With PBE0-D3(BJ)//ωB97X-D3(BJ), we obtain for gaseous HfOF (name: fluorooxohafnium) (remark: not checked against measurements) a first vertical ionization energy of 7.99 eV, an adiabatic ionization energy of 7.85 eV, a vertical electron affinity of 1.72 eV, an EA_ad of 1.72 eV and an anion vertical detachment energy of 1.82 eV.

Calculations on gaseous Al(vinyl) (name: vinylaluminium) with r2SCAN-D4//ωB97X-D3(BJ) (remark: not checked against measurements) yield a first vertical ionization energy of 7.71 eV and an adiabatic ionization energy of 7.59 eV.

With B2GP-PLYP-D3(BJ)//ωB97X-D3(BJ), we obtain for gaseous GeMe2(NH2)2 (name: diaminodimethylgermane) (remark: not checked against measurements) a first vertical ionization energy of 8.81 eV and an adiabatic ionization energy of 8.18 eV.

Calculations on gaseous P(vinyl)3 (name: trivinylphosphine) with r2SCAN-D4//ωB97X-D3(BJ) (remark: not checked against measurements) yield a first vertical ionization energy of 7.98 eV and an adiabatic ionization energy of 7.28 eV.

Calculations on gaseous WO3 (name: tungsten trioxide) with PBE0-D3(BJ)//ωB97X-D3(BJ) (remark: not checked against measurements) yield a first vertical ionization energy of 11.25 eV, an adiabatic ionization energy of 10.94 eV, a vertical electron affinity of 3.29 eV, an EA_ad of 3.45 eV and an anion vertical detachment energy of 3.92 eV.

Calculations on gaseous HfI4 (name: hafnium tetraiodide) with PBE0-D3(BJ)//ωB97X-D3(BJ) (remark: not checked against measurements) yield a first vertical ionization energy of 9.17 eV, an adiabatic ionization energy of 9.19 eV and an EA_ad of 1.59 eV.

Calculations on gaseous IrO2Br2 (name: dibromodioxoiridium) with ωB97M-V//ωB97X-D3(BJ) (remark: not checked against measurements; unsure, as CCSD(T) disagrees; the double hybrid and the other functionals disagree) yield a first vertical ionization energy of 9.87 eV.

Calculations on gaseous Zn(OH)(Me-amd) (name: (N,N'-dimethylacetamidinato)(hydroxo)zinc) with PBE0-D3(BJ)//ωB97X-D3(BJ) (remark: not checked against measurements) yield a first vertical ionization energy of 7.71 eV and an adiabatic ionization energy of 7.50 eV.

With CCSD(T)//ωB97X-D3(BJ), we obtain for gaseous WI2 (name: tungsten diiodide) (remark: not checked against measurements) a first vertical ionization energy of 7.65 eV, an adiabatic ionization energy of 7.62 eV and an EA_ad of 2.37 eV.

Calculations on gaseous GeH(SiH3) (name: hydrido(silyl)germanium) with ωB97M-V//ωB97X-D3(BJ) yield a first vertical ionization energy of 8.74 eV.

Calculations on gaseous BF2I (name: difluoroiodoborane) with PBE0-D3(BJ)//ωB97X-D3(BJ) yield a first vertical ionization energy of 10.39 eV and an adiabatic ionization energy of 10.15 eV.

Calculations on gaseous ZrF4(CO) (name: carbonyltetrafluorozirconium) with PBE0-D3(BJ)//ωB97X-D3(BJ) (remark: not checked against measurements) yield a first vertical ionization energy of 13.61 eV, an EA_ad of 1.28 eV and an anion vertical detachment energy of 2.56 eV.

Calculations on gaseous BiCl3 (name: bismuth trichloride) with r2SCAN-D4//ωB97X-D3(BJ) (remark: not checked against measurements) yield a first vertical ionization energy of 10.52 eV, an adiabatic ionization energy of 10.31 eV, a vertical electron affinity of 1.51 eV, an EA_ad of 2.35 eV and an anion vertical detachment energy of 3.70 eV.

Calculations on gaseous SO3 (name: sulfur trioxide) with B2GP-PLYP-D3(BJ)//ωB97X-D3(BJ) yield a first vertical ionization energy of 12.80 eV and an EA_ad of 2.21 eV.

With ωB97M-V//ωB97X-D3(BJ), we obtain for gaseous YCl2(NHMe) (name: dichloro(methylamido)yttrium) (remark: not checked against measurements) a first vertical ionization energy of 9.07 eV, an adiabatic ionization energy of 8.33 eV, a vertical electron affinity of 0.73 eV, an EA_ad of 0.91 eV and an anion vertical detachment energy of 1.09 eV.

With CCSD(T)//ωB97X-D3(BJ), we obtain for gaseous Sn(tBu) (name: (tert-butyl)tin) (remark: not checked against measurements) a first vertical ionization energy of 6.60 eV, an adiabatic ionization energy of 6.55 eV, a vertical electron affinity of 0.99 eV, an EA_ad of 1.12 eV and an anion vertical detachment energy of 1.12 eV.